First-principles data

Task: estimate the RPBE on rescaled r2SCAN geometries result for the V_N–O complex in Ta₂N [P3̄1m] (energetically most favorable N site, O adjacent to 6 Ta) (remark: not checked against measurements).
Answer: Eb of interstitial O to the vacancy (no ZPE, Eb > 0 for attraction) 1.77 eV and Eb(O–vacancy) for interstitial O (positive = bound, incl. r²SCAN ZPE) 1.77 eV

Task: estimate the ωB97M-V/SMD//B3LYP-D4 with no outer waters result for aqueous [Ga(HO2)3(H2O)2] (trigonal bipyramidal, singlet, ligand bound by 3 O, protonated at O ×3; ligand, in any protonation state: peroxide).
Answer: lowest Wiberg bond order from Ga to the ligand's O 0.58, highest Wiberg bond order from Ga to the ligand's O 0.59, minimum Ga–water Wiberg bond order 0.35 and maximum Ga–OH₂ Wiberg bond index 0.36

Task: estimate the HISS result for N on Si's site in beta-Si3N4 [P63/m] (net spin 1 μB at charge +2 and 0 μB at charge +1) (remark: a lower electronic state was found; from an extrapolated curve; such values missed their lab check).
Answer: reorganization energy in charge state +2, from the optimized geometry of charge state +1 2.48 eV

Task: estimate the HSE06 result for N on O's site in amorphous Ga-Zn oxide (Ga:Zn = 1:2) (at an O site originally bonded to Ga at 1.85 Å, Zn at 1.97 Å, Zn at 2.02 Å, Zn at 2.12 Å, Fermi level at the conduction band minimum, against ½N2 and ½O2) (remark: a learned potential made the glass; not checked against measurements, and a related check on crystals missed; a single hole may be bound too weakly; one site in one model).
Answer: formation energy of the defect in the 0 charge state 4.76 eV

Task: estimate the RPBE//rev-vdW-DF2 result for the reaction Ni(CH2CHCH2)(Cp)* + O* → Ni(cyclo[CCHCHCHCH])(CH2CHCH2)* + OH* on Ni(111) (remark: a lower minimum lies just before the saddle).
Answer: barrier height from the separately adsorbed reactants 0.96 eV

Task: estimate the rev-vdW-DF2 result for Al(iPr2AMD)(C₂H₅) adsorbed on NiAl(110) with mixed Al–Ni termination (iPr-amd: N,N'-diisopropylacetamidinate).
Answer: maximum C-N bond length within the adsorbate 1.50 Å

Task: estimate the PBEsol result for (Mg, Ta) co-doped layered hexagonal AlN with 16.7% Mg and 8.33% Ta on the cation sites, layers held flat (zero stress, one Al₃₆Mg₈Ta₄N₄₈ special quasirandom structure (SQS)) (remark: not checked against measurements).
Answer: lattice constant a 3.379 Å and lattice parameter c 4.190 Å

Q: What does LDA give for wurtzite Al0.75Sc0.25N with Y on 8.33% of the cation sites ((0001) film at -3% biaxial strain, one quasi-random Al32Sc12Y4N48 cell) (remark: the same calculation in r2SCAN+rVV10 missed its lab check)?
A: The high-frequency dielectric constant perpendicular to the c axis is 5.45 and the electronic contribution-only relative permittivity ε∞,33, 3 ∥ c is 5.63.

Task: estimate the optB88-vdW//r2SCAN+rVV10 result for MoO2Cl2 adsorbed on adsorbate-free amorphous HfO₂ (slab cell with a surface area of 1.19 nm²) (remark: not checked against measurements; one patch of a glass that a learned potential made).
Answer: energy of molecular adsorption, with negative values meaning bound -2.80 eV

Q: What does DD-PBE0 on HSE06 geometries give for a vacancy on the Ga sublattice in GaAs (charge 0, spin 3/2, about C3v symmetry, nucleus: Ga with 4 As at 2.45 to 2.47 Å, 2.46 Å from the atom with the most spin, mean of 3 alike)?
A: The net spin within the atom's Voronoi cell is 0.024 electrons.

Q: What does PBE0-D3(BJ)//ωB97X-D3(BJ) give for the gas-phase dissociative electron attachment e⁻ + Si(NMe2)3(NEtMe) → Si(NMe2)2(NEtMe) + NMe2⁻ (remark: not checked against measurements)?
A: The thermochemical threshold Eth(0 K) is 3.61 eV.

Q: What does r²SCAN give for an O atom (bonded to 3 Ga; 2.65 Å from the defect) at interstitial H (charge -1; as H on metal; nearest metals Ga at 1.5 Å, Ga at 2.8 Å, Ga at 3.1 Å, Ga at 3.3 Å and In at 3.4 Å) in amorphous indium gallium oxide with an atomic In:Ga ratio of 1:5 (remark: not checked against measurements; a learned potential made the glass; usually not the lowest form at this charge; without the cell's charged background, about 0.2 eV higher per unit of positive charge; with the core hole its sign may differ)?
A: The initial-state contribution to the O 1s binding energy shift from the average over O atoms in the defect-free film is 0.02 eV and the O 1s binding energy shift without final-state effects, relative to the same atom in the absence of the defect is -0.17 eV.

Q: What does rev-vdW-DF2//r2SCAN+rVV10 give for the etch step (*O)2SiF2 + HCl(g) + H2O(g) → (*O)SiClF2 + *OH + H2O(g) (HCl breaking the Si-O back bond, with H2O as the proton's relay; once the site has reacted with 1 HF) on OH-terminated α-cristobalite SiO₂(101) (4.9 single silanols/nm²) (A = 1.63 nm² per surface cell) (remark: not checked against measurements)?
A: The energy of the separated products relative to the separated reactants is 0.33 eV, the overall reaction energy at the most favorable site found, separated reactants to separated products is 0.03 eV and the reaction energy from the separated reactants to the adsorbed products, before desorption is -0.27 eV.

Q: What does RPBE//r2SCAN+rVV10 give for the removal of one surface atom as SO(g) on monolayer MoS2, after replacing 2.9 S per nm² by 2 O each (1.40 nm² cell) (remark: not checked against measurements; a rebuilt layer, which a real surface needn't reach; an upper bound; its electronic state is in doubt; this coverage is unstable against its neighbours, or a lower structure was missed)?
A: The E_removal (easiest site found, any ligands from the surface) is 0.32 eV.

Task: estimate the rev-vdW-DF2 result for the Zn(C₂H₅)₂F adsorbate on Ru(0001) (remark: some starts fell apart, so it may be short-lived).
Answer: d(Zn_ads–Ru_surf), shortest 2.50 Å, d(C_ads–Ru_surf), shortest 2.35 Å, d(F_ads–Ru_surf), shortest 2.22 Å, maximum Zn-C bond length within the adsorbate 2.18 Å, C-C bond length of the adsorbed species 1.52 Å and Zn–F bond distance in the adsorbate 1.94 Å

Q: What does RPBE give for a single Ni adatom on 1 ML pseudomorphic Ni/Cu(111) (remark: the same calculation in r2SCAN+rVV10 missed its lab check on metal adatoms; the added element's arrangement is assumed)?
A: The energy of adsorption from the free atom (negative for stable adsorption) is -3.225 eV.

Task: estimate the scalar-relativistic MP2 result for a pair of neutral Al and Os atoms in vacuum (lowest state found, E(AB) − E(A) − E(B)) (remark: not checked against measurements).
Answer: interaction energy ΔE_int at 0.8 Å 286.1 eV

Q: What does PBEsol (partly with r2SCAN force constants) + T-matrix and Boltzmann transport give for interstitial C in cubic BN (charge state +1, 1 unpaired electron, free-carrier scattering neglected, defect concentration 1 × 10²⁰ cm⁻³) (remark: the same calculation in r2SCAN missed its lab check on dopants that give free carriers; the defect's scattering is probably a little low; leaves out scattering by the defect's spin or reorientation; from a small supercell, whose images affect the defect strongly)?
A: The lattice contribution to thermal conductivity at 300 K including boundary scattering with Lb = 20 nm is 54.8 W/m·K, the lattice contribution to thermal conductivity at 300 K including boundary scattering with Lb = 100 nm is 126 W/m·K and the lattice contribution to thermal conductivity at 300 K including boundary scattering with Lb = 1000 nm is 225 W/m·K.

Task: estimate the r²SCAN result for a Zn atom (with a share of the trapped electrons; neighbours O at 1.97, 1.97 and 2.20 Å; nearest metal Zn at 2.47 Å; 3.68 Å from the defect) at interstitial H (charge -1; as a hydroxyl; nearest metals Ga at 2.5 Å, Ga at 2.6 Å, Ga at 2.6 Å, In at 2.7 Å and Ga at 3.4 Å) in amorphous oxide with a metal composition of In:Ga:Zn = 1:2:1 (remark: not checked against measurements; a learned potential made the glass; metals trap two of the electrons, and in HSE06 such forms are almost never as stable as charge +1; includes a lasting rearrangement of the glass; without the cell's charged background, about 0.2 eV higher per unit of positive charge; with the core hole its sign may differ).
Answer: initial-state contribution to the Zn 1s binding energy shift from the average over Zn atoms in the defect-free film 0.43 eV and Zn 1s binding energy shift without final-state effects, relative to the same atom in the absence of the defect 0.63 eV

Task: estimate the PBE0-D3(BJ) result for the gas-phase reaction CuCp(PF3) → CuCp + PF3.
Answer: Cu-P bond length to the leaving ligand in the reactant 2.044 Å, Σ(Wiberg-Mayer bond orders) to the leaving ligand 0.72, relaxed force constant of the breaking bond 233 N/m, sum of Bader atomic charges over the leaving ligand in the reactant 0.03 e and bond snapping energy (electronic, unrelaxed fragments) 200 kJ mol⁻¹

Q: What does scalar-relativistic CCSD(T) give for a pair of neutral Se and Zr atoms in vacuum (lowest-lying state found, unrestricted orbitals) (remark: less sure, as one determinant describes the pair poorly; unlike r2SCAN's)?
A: The net unpaired electron count at an internuclear distance of 1.2 Å is 2.

Q: What does RPBE//rev-vdW-DF2 give for the reaction SiH3N(C(CH3)(NCH(CH3)2))(CH(CH3)2)* → iPr-amd* + SiH3* on Co(0001) (iPr-amd: N,N'-diisopropylacetamidinate) (remark: not checked against measurements)?
A: The reaction energy with each species adsorbed separately is -0.82 eV.

Q: What does r²SCAN give for V_O with 2 added H near the a-HfO₂/a-In₂O₃ interface (0.6 Å from interface 1 on the amorphous In₂O₃ side) (remark: one site in one model; a lower structure may be missing; the passivant doesn't stay bonded at the defect; includes a wider rearrangement of the stack; not checked against measurements)?
A: The dissociation energy into 2 separate interstitial H atoms 4.9 Å into amorphous In₂O₃ (positive if bound), Fermi level at the valence band maximum of amorphous In₂O₃ is 0.34 eV and the binding energy, positive = bound, referenced to 2 separate H interstitial atoms 4.9 Å into the amorphous In₂O₃, at EF = EC(a-In₂O₃) is 0.34 eV.

Task: estimate the rev-vdW-DF2//PBE0-D3(BJ) result for the gas-phase reaction cyclo[CH(CH(CH3)2)CH2CH2CH(CH3)CH2CH2] → cyclo[C(CH3)CH2CH2CH(CH(CH3)2)CH2CH] + H2 (remark: not checked against measurements).
Answer: heat of reaction, ΔH, at 298 K 92.4 kJ mol⁻¹